Computed values

1. low-density amorphous InGaZnO₄ (5.24 g/cm³), Ga atom (bonded to 5 O; 3.90 Å from the defect) at an O vacancy (charge +2; the missing O was bonded to 2 In and 2 Zn; nearest metals In at 2.4 Å, Zn at 2.4 Å, Zn at 2.5 Å, In at 2.7 Å and Ga at 3.4 Å): LAK on r2SCAN geometries (remark: such values missed their lab check; a learned potential made the glass) ⁷¹Ga NMR quadrupolar coupling parameter C_Q -9.4 MHz
2. methylated amorphous SiO₂ as a model for SiOCH, with 2.8 Si–CH₃ nm⁻² and 1.4 OH nm⁻², reaction O-H* + RuCpEt(CO)2 → O-RuEt(CO)2* + CpH (RuCpEt(CO)2 = dicarbonyl(cyclopentadienyl)(ethyl)ruthenium) at a full inhibitor layer of (dimethylamino)trimethylsilane (bound by SiMe3(NMe2) + H* → SiC3H9* + C2H7N; 0.7 per nm²), lateral cell area: 1.45 nm²: rev-vdW-DF2//r2SCAN+rVV10 (remark: not checked against measurements; one patch of a glass that a learned potential made; the slab may have a lower form) transition-state energy relative to the separated reactants 1.11 eV, Ea from the adsorbed state 1.68 eV, change in transition-state energy on inhibition, inhibited minus uninhibited, most favourable site on each surface 0.51 eV, ΔEr for forming the adsorbed products from the non-interacting reactants 0.75 eV, overall reaction energy, separated reactants to separated products 1.58 eV
3. bare Ru(0001), HfCl4 adsorbed on a full inhibitor layer of 1,2,4-triazole (bound by triazole → C2H3N3*; 3.8 per nm²), 1.57 nm² cell, gas at 10 Pa: transition-state theory on r2SCAN+rVV10 (remark: not checked against measurements; with estimated vibrations) lg θeq for molecular adsorption at 250 °C, with no reactions considered 0.0
4. a free-standing (111) film of 2 cation layers cut from polar orthorhombic (Pca21) HfO2, polar axis c, with 4 H2O taken up on each face and 1 × (H⁺ taken off on the positive face and H⁺ added on the negative face) per 45 Å² cell: r2SCAN+rVV10 (remark: not checked against measurements) relaxation of the metal-layer spacing d_1,2 compared with the bulk crystal (first layer on the positive side of the polarization) -0.2 %